| Formula | Space group | System | Functional | Strain energy E$_s$ [meV per atom] | Average in-plane normal stress (+ tensile, − compressive) [GPa] |
|---|---|---|---|---|---|
| ordered In$_{0.75}$Ga$_{0.25}$P$_{0.75}$As$_{0.25}$ | Cm | +1.2% (001) biaxial strain | r2SCAN | 2.612 | 1.383 |